First-principles data

## 4H-silicon carbide (P6₃mc, No. 186), Fᵢ defect, 4H host, defect charge +1
r²SCAN results
remark: rough, as an atom is too loosely held to be harmonic
on-site force constant of F (softest direction): 1.5 eV/Å²
on-site force constant of F (intermediate direction): 5.3 eV/Å²
on-site force constant of F (stiffest direction): 39.7 eV/Å²